Calculated properties

We ran HSE on CsCuMo3O10 [P2_1/m] and found that its formation energy per atom is -1.8 eV/atom.